According to a collision-limit estimate on r²SCAN-D4//PBE0-D3(BJ), the gas-phase reaction AlF3(py) → AlF3 + pyridine (py: pyridine) (remark: not checked against measurements) has a log10 of the upper limit to the high-pressure-limit rate constant (s⁻¹) at 200 °C of -2.4, a log10 of the upper limit to the high-pressure-limit rate constant (s⁻¹) at 300 °C of 1.1 and a log10 of the upper limit to the high-pressure-limit rate constant (s⁻¹) at 400 °C of 3.6.
At the a collision-limit estimate on CCSD(T)//PBE0-D3(BJ) level, the gas-phase reaction Hf(MeCp)(OEt)3 → Hf(MeCp)(OEt)2 + OEt (remark: not checked against measurements) shows a log10 of the upper limit to the high-pressure-limit rate constant (s⁻¹) at 200 °C of -32.7, a log10 of the upper limit to the high-pressure-limit rate constant (s⁻¹) at 300 °C of -23.4 and a log10 of the upper limit to the high-pressure-limit rate constant (s⁻¹) at 400 °C of -16.9.
At the a collision-limit estimate on PBE0-D3(BJ) level, the gas-phase reaction AsH2(nPr) → AsH2 + nPr (remark: not checked against measurements) shows a log10 of the upper limit to the high-pressure-limit rate constant (s⁻¹) at 200 °C of -8.4, a log10 of the upper limit to the high-pressure-limit rate constant (s⁻¹) at 300 °C of -3.6 and a log10 of the upper limit to the high-pressure-limit rate constant (s⁻¹) at 400 °C of -0.2.
According to a collision-limit estimate on PBE0-D3(BJ), the gas-phase reaction Cu(iPr-fmd) → Cu + iPr-fmd (iPr-fmd: N,N'-diisopropylformamidinato) (remark: not checked against measurements) has a log10 of the upper limit to the high-pressure-limit rate constant (s⁻¹) at 200 °C of -10.0, a log10 of the upper limit to the high-pressure-limit rate constant (s⁻¹) at 300 °C of -5.2 and a log10 of the upper limit to the high-pressure-limit rate constant (s⁻¹) at 400 °C of -1.8.
At the a collision-limit estimate on PBE0-D3(BJ) level, the gas-phase reaction IrCp(CO)(N2) → IrCp(N2) + CO (remark: not checked against measurements) shows a log10 of the upper limit to the high-pressure-limit rate constant (s⁻¹) at 200 °C of -12.6, a log10 of the upper limit to the high-pressure-limit rate constant (s⁻¹) at 300 °C of -7.2 and a log10 of the upper limit to the high-pressure-limit rate constant (s⁻¹) at 400 °C of -3.5.
According to a collision-limit estimate on ωB97M-V//PBE0-D3(BJ), the gas-phase reaction WI3 → WI2 + I (remark: not checked against measurements) has a log10 of the upper limit to the high-pressure-limit rate constant (s⁻¹) at 200 °C of -13.6, a log10 of the upper limit to the high-pressure-limit rate constant (s⁻¹) at 300 °C of -8.3 and a log10 of the upper limit to the high-pressure-limit rate constant (s⁻¹) at 400 °C of -4.5.
According to a collision-limit estimate on ωB97M(2)//PBE0-D3(BJ), the gas-phase reaction ZnH(SMe) → ZnH + SMe (remark: not checked against measurements) has a log10 of the upper limit to the high-pressure-limit rate constant (s⁻¹) at 200 °C of -19.5, a log10 of the upper limit to the high-pressure-limit rate constant (s⁻¹) at 300 °C of -13.1 and a log10 of the upper limit to the high-pressure-limit rate constant (s⁻¹) at 400 °C of -8.6.
According to a collision-limit estimate on r²SCAN-D4//PBE0-D3(BJ), the gas-phase reaction Si(OiPr)4 → Si(OiPr)3 + OiPr (remark: not checked against measurements) has a log10 of the upper limit to the high-pressure-limit rate constant (s⁻¹) at 200 °C of -33.5, a log10 of the upper limit to the high-pressure-limit rate constant (s⁻¹) at 300 °C of -23.9 and a log10 of the upper limit to the high-pressure-limit rate constant (s⁻¹) at 400 °C of -17.1.
At the a collision-limit estimate on ωB97M-V//PBE0-D3(BJ) level, the gas-phase reaction MoCl4(thf)2 → MoCl4(thf) + THF (thf: tetrahydrofuran) (remark: not checked against measurements) shows a log10 of the upper limit to the high-pressure-limit rate constant (s⁻¹) at 200 °C of 12.3.
At the a collision-limit estimate on ωB97M(2)//PBE0-D3(BJ) level, the gas-phase reaction PMe2(CF3) → PMe2 + CF3 (remark: not checked against measurements) shows a log10 of the upper limit to the high-pressure-limit rate constant (s⁻¹) at 200 °C of -16.4, a log10 of the upper limit to the high-pressure-limit rate constant (s⁻¹) at 300 °C of -10.2 and a log10 of the upper limit to the high-pressure-limit rate constant (s⁻¹) at 400 °C of -5.8.
According to a collision-limit estimate on PBE0-D3(BJ), the gas-phase reaction MoCp2H2 → MoCp2H + H (remark: not checked against measurements) has a log10 of the upper limit to the high-pressure-limit rate constant (s⁻¹) at 200 °C of -12.6, a log10 of the upper limit to the high-pressure-limit rate constant (s⁻¹) at 300 °C of -7.4 and a log10 of the upper limit to the high-pressure-limit rate constant (s⁻¹) at 400 °C of -3.8.
At the a collision-limit estimate on CCSD(T)//PBE0-D3(BJ) level, the gas-phase reaction Nb(NtBu)Et3 → Nb(NtBu)Et2 + Et (remark: not checked against measurements) shows a log10 of the upper limit to the high-pressure-limit rate constant (s⁻¹) at 200 °C of -10.7, a log10 of the upper limit to the high-pressure-limit rate constant (s⁻¹) at 300 °C of -5.4 and a log10 of the upper limit to the high-pressure-limit rate constant (s⁻¹) at 400 °C of -1.7.
At the a collision-limit estimate on ωB97M-V//PBE0-D3(BJ) level, the gas-phase reaction Os(PF3)5 → Os(PF3)4 + PF3 (remark: not checked against measurements) shows a log10 of the upper limit to the high-pressure-limit rate constant (s⁻¹) at 200 °C of -4.8, a log10 of the upper limit to the high-pressure-limit rate constant (s⁻¹) at 300 °C of -0.5 and a log10 of the upper limit to the high-pressure-limit rate constant (s⁻¹) at 400 °C of 2.4.
According to a collision-limit estimate on r²SCAN-D4//PBE0-D3(BJ), the gas-phase reaction AlHMe2 → AlHMe + Me (remark: not checked against measurements) has a log10 of the upper limit to the high-pressure-limit rate constant (s⁻¹) at 200 °C of -17.3, a log10 of the upper limit to the high-pressure-limit rate constant (s⁻¹) at 300 °C of -11.1 and a log10 of the upper limit to the high-pressure-limit rate constant (s⁻¹) at 400 °C of -6.7.
At the a collision-limit estimate on CCSD(T)//PBE0-D3(BJ) level, the gas-phase reaction BiMe2(NEt2) → BiMe2 + NEt2 (remark: not checked against measurements) shows a log10 of the upper limit to the high-pressure-limit rate constant (s⁻¹) at 200 °C of -0.5, a log10 of the upper limit to the high-pressure-limit rate constant (s⁻¹) at 300 °C of 2.9 and a log10 of the upper limit to the high-pressure-limit rate constant (s⁻¹) at 400 °C of 5.3.
At the a collision-limit estimate on ωB97M(2)//PBE0-D3(BJ) level, the gas-phase reaction [Y(iPr)3]2 → 2 Y(iPr)3 (remark: not checked against measurements) shows a log10 of the upper limit to the high-pressure-limit rate constant (s⁻¹) at 200 °C of -3.2, a log10 of the upper limit to the high-pressure-limit rate constant (s⁻¹) at 300 °C of 0.9 and a log10 of the upper limit to the high-pressure-limit rate constant (s⁻¹) at 400 °C of 3.8.